At the r2SCAN level, an N vacancy in a stack of monoclinic HfO₂(010) sandwiched between TiN(001) electrodes (4.2 Å inside the electrode from interface 1, at a site bonded to 6 Ti, 9.4×10¹³ per cm²) (remark: one site in one model) shows a shortest distance across the vacancy, Ti-Ti of 3.00 Å.